Computed values

SnGe3Si6 in Imm2 / HSE / longest distance from Ge to its first shell of neighbours 2.575 Å
NaNCO in Cm / LDA+U / theoretical smallest direct gap 4.600 eV
WNi7 in P-6m2 / MS-B86bl / energy of formation 0.02 eV per atom
LiYNiSn intermetallic in F-43m / PET-OMat-S (machine-learned potential) / volume 17.6 Å³ per atom
FeRhAu intermetallic in P4/nmm / MACE-MPA-0 (machine-learned potential) / bulk modulus 158 GPa
TiNiAl6 intermetallic in C2 / vdW-DF3-opt2 (remark: doubtful: it includes the strain energy of another functional's geometry) / energy relative to the C2/m order with 50% unlike pairs -24.49 meV/atom
Pb2WTiO6 (lead tungsten titanium oxide) in C2/m / HSE / lowest optical phonon at the zone centre (negative if imaginary) 30.51 cm⁻¹
NaGaTe2 (sodium gallium telluride) in I4/mcm, on the lattice of InGaTe2 / GGA-PBEsol / mean distance to the nearest neighbour 2.823 Å / mean distance from the Na site to its 10 nearest neighbours 3.447 Å